{"formula": "Cu2Ni2Zn", "sg": "No. 166", "xc": "r²SCAN", "magnetic moment per atom [μ_B/atom]": 0.24}
{"formula": "Mg3N3P", "sg": "No. 194", "case": "at 4.5 GPa", "xc": "r²SCAN", "cell parameter a [Å]": 3.467, "c-axis lattice parameter [Å]": 16.73, "density [g/cm³]": 2.783, "average distance from each atom to its closest neighbor [Å]": 1.847, "minimum first-shell distance around N [Å]": 1.623, "longest N–neighbour distance in the first coordination sphere [Å]": 2.028}
{"formula": "MoNiRu2", "sg": "No. 123", "xc": "BEEF-vdW", "elastic stiffness constant C13 [GPa]": 210.3, "elastic stiffness constant C33 [GPa]": 373.9, "elastic stiffness constant C44 [GPa]": 173.9, "ν (Hill average)": 0.275, "polycrystalline longitudinal elastic wave velocity v_l [km s⁻¹]": 6.414, "aggregate shear-wave velocity V_S [km s⁻¹]": 3.576}
{"formula": "I6In2RbY", "sg": "No. 146", "xc": "LAK", "theoretical minimum direct band gap [eV]": 2.874}
{"formula": "Y2O2Te", "sg": "I4/mmm", "case": "+2% biaxial strain in the (110) plane", "xc": "rSCAN", "theoretical electronic band gap [eV]": 1.34}
{"formula": "As2BaO8V", "sg": "No. 12", "case": "-0.5% biaxial strain in the (001) plane", "xc": "GGA-PBEsol", "magnetic moment per atom [μ_B/atom]": 0.08}
{"formula": "rubidium lead trichloride", "sg": "No. 148", "case": "+0.8% biaxial strain in the (11-20) plane", "xc": "HSE06", "cell volume per atom [Å³/atom]": 37.5}
{"formula": "C18H15BrF3NO", "sg": "No. 1", "xc": "r²SCAN+D3(BJ)", "formation enthalpy [eV atom⁻¹]": -0.30}
{"formula": "Ag2Al9Cu", "sg": "No. 12", "xc": "GGA-PBEsol", "lowest optical phonon frequency at Γ (imaginary shown as negative) [cm-1]": 53.41}
{"formula": "HfNbO6Pb2", "sg": "No. 107", "xc": "r²SCAN", "density of states within about 0.2 eV of the Fermi energy [states/eV per atom]": 0.431, "energy relative to the P4/mmm phase [meV atom⁻¹]": -0.17}
{"formula": "AgHg2InSe4", "sg": "No. 40", "xc": "PET-MAD-S 1.6 (machine-learned potential)", "aggregate shear-wave velocity V_S [km s⁻¹]": 1.301, "elastic Debye temperature θ_D [K]": 142.8}
{"formula": "FeAu", "sg": "R-3m", "case": "spins ferromagnetic", "xc": "GGA-PBEsol", "magnetic moment per atom [μ_B/atom]": 1.43}
{"formula": "Mg2HgC3N6", "sg": "C2/m", "xc": "r²SCAN", "density [g/cm³]": 4.311, "average distance from each atom to its closest neighbor [Å]": 1.490, "cell parameter a [Å]": 5.857, "b-axis length [Å]": 10.16, "c-axis lattice parameter [Å]": 5.137, "β (conventional cell) [deg]": 111.5}
{"formula": "N4UW", "sg": "No. 123", "xc": "SG4", "formation enthalpy [eV atom⁻¹]": -0.49}
{"formula": "AuRh7", "sg": "Fm-3m", "xc": "PET-MAD-S 1.6 (machine-learned potential)", "cell volume per atom [Å³/atom]": 14.2}
{"formula": "I3InK", "sg": "No. 146", "xc": "HSE06", "theoretical electronic band gap [eV]": 1.44}
{"formula": "Br2Cl4CsRbRu", "sg": "No. 119", "xc": "r²SCAN", "elastic stiffness constant C13 [GPa]": 9.81, "elastic stiffness constant C33 [GPa]": 18.90, "elastic stiffness constant C44 [GPa]": 8.96, "largest local spin magnetic moment μ_spin [μB]": 1.435}
{"formula": "O5Ru4", "sg": "No. 63", "xc": "GGA-PBEsol", "cell volume per atom [Å³/atom]": 10.3}
{"formula": "delafossite copper indium oxide", "case": "+3.38% shear strain between [0001] and [11-20]", "xc": "r²SCAN", "effective mass of electrons [m₀]": 0.51}
{"formula": "pyrite iridium oxide", "xc": "vdW-DF-cx", "density of states within about 0.4 eV of the Fermi energy [states/eV per atom]": 0.619}
{"formula": "Ge2Ni2PtW", "sg": "No. 99", "xc": "optB88-vdW", "density of states within about 0.2 eV of the Fermi energy [states/eV per atom]": 0.689}
{"formula": "ScWN3", "sg": "Pmc21", "xc": "AM05", "theoretical minimum direct band gap [eV]": 1.673}
{"formula": "BiCrBr6", "sg": "C2", "xc": "optB88-vdW+U", "magnetic moment per atom [μ_B/atom]": 0.38}
{"formula": "SSeZn2", "sg": "No. 160", "case": "at 3 GPa", "xc": "HSE06@PBE", "theoretical electronic band gap [eV]": 2.69}